Calculated properties

compound	symmetry	method	result
PtAlSn	F-43m	r²SCAN	states at Fermi level with spin-orbit coupling 0.29 per eV per atom
Ni3Bi2S2	R-3m	r²SCAN	states at Fermi level with spin-orbit coupling 0.48 per eV per atom
Hf2PdCu3Al2	P-4m2	r²SCAN	states at Fermi level with spin-orbit coupling 0.23 per eV per atom
AuSb3	R-3m	r2SCAN+rVV10	states at Fermi level with spin-orbit coupling 0.45 per eV per atom
SrPtAgGa2	P4/nmm	r²SCAN	states at Fermi level with spin-orbit coupling 0.49 per eV per atom
YSc2SnB	P4/mmm	r²SCAN	states at Fermi level with spin-orbit coupling 0.22 per eV per atom
Ti2Ta5	I4/mmm	r²SCAN	states at Fermi level with spin-orbit coupling 1.33 per eV per atom; cohesive energy with spin-orbit coupling 6.65 eV/atom
HfNi5P4	Immm	r²SCAN	states at Fermi level with spin-orbit coupling 0.49 per eV per atom; cohesive energy with spin-orbit coupling 4.89 eV/atom